First-principles data

According to r²SCAN+rVV10, TaVNb<sub>2</sub>W<sub>2</sub>C<sub>6</sub> (Amm2, No. 38) (remark: doubtful: the cell and its end members may not have kept one structure) has a ΔE<sub>mix</sub> vs. I4mm TaNbWC<sub>3</sub> and I4mm VNbWC<sub>3</sub> of 6.535 meV/atom.